r2SCAN + spin-orbit coupling run on monoclinic C6H14N4O4S [C2/c, no. 15] finished: valence spin splitting = 0.00 meV, valence spin splitting coefficient α = 0.00 eV Å, conduction spin splitting = 0.00 meV, conduction spin splitting coefficient α = 0.00 eV Å
r2SCAN + spin-orbit coupling run on Zn4Si2O7(OH)2·H2O [Imm2] finished: valence spin splitting = 0.00 meV, conduction spin splitting = 0.00 meV
r2SCAN + spin-orbit coupling run on monoclinic PtSrH3 [C2/c, no. 15] finished: valence spin splitting = 0.00 meV, valence spin splitting coefficient α = 0.00 eV Å, conduction spin splitting = 0.00 meV, conduction spin splitting coefficient α = 0.00 eV Å
r2SCAN + spin-orbit coupling run on monoclinic CrAgKO4 [P2_1/m, no. 11] finished: valence spin splitting = 0.00 meV, valence spin splitting coefficient α = 0.00 eV Å, conduction spin splitting = 0.00 meV, conduction spin splitting coefficient α = 0.00 eV Å
r2SCAN + spin-orbit coupling run on orthorhombic CsP5 [Pmc2_1, no. 26] finished: valence spin splitting = 3 meV, conduction spin splitting = 0.00 meV
r2SCAN + spin-orbit coupling run on triclinic C7H5NO4 [P-1, no. 2] finished: valence spin splitting = 0.00 meV, valence spin splitting coefficient α = 0.00 eV Å, conduction spin splitting = 0.00 meV, conduction spin splitting coefficient α = 0.00 eV Å
r2SCAN + spin-orbit coupling run on C10H16O [P21] finished: valence spin splitting = 0.00 meV, conduction spin splitting = 0.00 meV
r2SCAN + spin-orbit coupling run on hexagonal RhAuO2 [P6_3/mmc, no. 194] finished: valence spin splitting = 0.00 meV, valence spin splitting coefficient α = 0.00 eV Å, conduction spin splitting = 0.00 meV, conduction spin splitting coefficient α = 0.00 eV Å
r2SCAN + spin-orbit coupling run on rhombohedral IrCsTe2 [R3m, no. 160] finished: valence spin splitting = 18 meV, conduction spin splitting = 37 meV
r2SCAN + spin-orbit coupling run on rhombohedral LiNaCsP [R3m, no. 160] finished: valence spin splitting = 0.00 meV, conduction spin splitting = 0.00 meV, conduction spin splitting coefficient α = 0.12 eV Å
r2SCAN + spin-orbit coupling run on rhombohedral MgBa2B6O12 [R-3, no. 148] finished: valence spin splitting = 0.00 meV, valence spin splitting coefficient α = 0.00 eV Å, conduction spin splitting = 0.00 meV, conduction spin splitting coefficient α = 0.00 eV Å
r2SCAN + spin-orbit coupling run on orthorhombic WO2 [Pnma, no. 62] finished: valence spin splitting = 0.00 meV, valence spin splitting coefficient α = 0.00 eV Å, conduction spin splitting = 0.00 meV, conduction spin splitting coefficient α = 0.00 eV Å
r2SCAN + spin-orbit coupling run on monoclinic V4Nb3TaO20 [Pm, no. 6] finished: valence spin splitting = 0.00 meV, conduction spin splitting = 0.00 meV
r2SCAN + spin-orbit coupling run on trigonal FeMg2CaH8 [P-3m1, no. 164] finished: valence spin splitting = 0.00 meV, valence spin splitting coefficient α = 0.00 eV Å, conduction spin splitting = 0.00 meV, conduction spin splitting coefficient α = 0.00 eV Å
r2SCAN + spin-orbit coupling run on hexagonal LaBaSi4N7 [P6_3mc, no. 186] finished: valence spin splitting = 0.00 meV, conduction spin splitting = 0.00 meV
r2SCAN + spin-orbit coupling run on Rb2LiAlSb2 [Ibam] finished: valence spin splitting = 0.00 meV, valence spin splitting coefficient α = 0.00 eV Å, conduction spin splitting = 0.00 meV, conduction spin splitting coefficient α = 0.00 eV Å